Calculated properties

With PBEsol on r2SCAN geometries, we obtain for dissolved Li in TiSi2 (space group Cmcm) (rich limits set by the pure elements or spontaneous vacancies, ignoring other compounds) (remark: not checked against measurements) an equilibrium Ea for interstitial diffusion from the ground-state site, Ti-rich of 4.95 eV and an equilibrium Ea for interstitial diffusion from the ground-state site, Si-rich of 4.05 eV.
With r2SCAN, we obtain for dissolved Ag in NbSi2 (niobium disilicide) (space group #180) (Δμi ≤ 0 and vacancy E_f ≥ 0 as the only bounds on the rich limits, no limits from other compounds) (remark: not checked against measurements) an equilibrium Ea for interstitial diffusion from the ground-state site, Nb-rich of 4.24 eV and an equilibrium Ea for interstitial diffusion from the ground-state site, Si-rich of 3.44 eV.
With PBEsol on r2SCAN geometries, we obtain for dissolved In in TiN (space group Fm-3m) (rich limits set by the pure elements or spontaneous vacancies, ignoring other compounds) (remark: not checked against measurements) an equilibrium Ea for interstitial diffusion from the ground-state site, Ti-rich of 10.84 eV and an equilibrium Ea for interstitial diffusion from the ground-state site, N-rich of 13.38 eV.
Calculations on dissolved Mo in TaN (tantalum nitride) (space group #189) (Δμi ≤ 0 and vacancy E_f ≥ 0 as the only bounds on the rich limits, no limits from other compounds) with optB86b-vdW on r2SCAN geometries (remark: not checked against measurements; may not be converged with the cell's size; this route is in doubt) yield an equilibrium Ea for interstitial diffusion from the ground-state site, Ta-rich of 9.45 eV and an equilibrium Ea for interstitial diffusion from the ground-state site, N-rich of 12.13 eV.
Calculations on dissolved Mo in ZrSi2 (zirconium disilicide) (space group #63) (Δμi ≤ 0 and vacancy E_f ≥ 0 as the only bounds on the rich limits, no limits from other compounds) with r2SCAN (remark: not checked against measurements) yield an equilibrium Ea for interstitial diffusion from the ground-state site, Zr-rich of 3.52 eV and an equilibrium Ea for interstitial diffusion from the ground-state site, Si-rich of 4.20 eV.
Calculations on dissolved Pt in NbN (niobium nitride) (space group #187) (Δμi ≤ 0 and vacancy E_f ≥ 0 as the only bounds on the rich limits, no limits from other compounds) with RPBE on r2SCAN geometries (remark: not checked against measurements) yield an equilibrium Ea for interstitial diffusion from the ground-state site, Nb-rich of 8.59 eV and an equilibrium Ea for interstitial diffusion from the ground-state site, N-rich of 10.50 eV.
With PBEsol on r2SCAN geometries, we obtain for dissolved Na in V2N (space group P-31m) (rich limits set by the pure elements or spontaneous vacancies, ignoring other compounds) (remark: not checked against measurements) an equilibrium Ea for interstitial diffusion from the ground-state site, V-rich of 4.51 eV and an equilibrium Ea for interstitial diffusion from the ground-state site, N-rich of 6.20 eV.
With r2SCAN, we obtain for dissolved Ga in Nb2N (diniobium nitride) (space group #162) (Δμi ≤ 0 and vacancy E_f ≥ 0 as the only bounds on the rich limits, no limits from other compounds) (remark: not checked against measurements) an equilibrium Ea for interstitial diffusion from the ground-state site, Nb-rich of 3.86 eV and an equilibrium Ea for interstitial diffusion from the ground-state site, N-rich of 5.44 eV.